DFT results

* PdGa2Si2 (P-3m1): DFT-LDA formation energy -0.01 eV per atom